DFT results

crystal; space group; theory; remark; ΔE_mix vs. Immm ZrHf2N3 and Immm ZrHf2C3 [meV/atom]
monoclinic Zr2Hf4C5N; C2, no. 5; DFT-PBEsol; doubtful: it includes the strain energy of another functional's geometry; -36.90